DFT (r2SCAN) predicts that the (4 1 1) surface plane of Pt₈V [#139] has a work function of 5.34 eV.
DFT (r2SCAN) gives the (0 1 0) surface plane of ZnMg₂ [#72] a work function of 3.56 eV.
DFT (PBEsol) gives the (110) surface of MgTiPt2 [Fm-3m] a work function of 4.27 eV.
DFT (r2SCAN) gives the (1 0 1) surface plane of GaEu₃O [#127] a work function of 2.55 eV.
DFT (r2SCAN) gives the (0 0 1) surface plane of AlAgTa [#10] a work function of 4.43 eV.
DFT (r2SCAN) gives the (1 0 0) surface plane of Ag₄PbHgZn₄As₆O₂₄ [#5] a work function of 7.29 eV.
DFT (r2SCAN) gives the (11-21) surface plane of AlWGe [#153] a work function of 4.49 eV.
DFT (r2SCAN) gives the (10-12) surface plane of AlPt₂La [#194] a work function of 3.77 eV.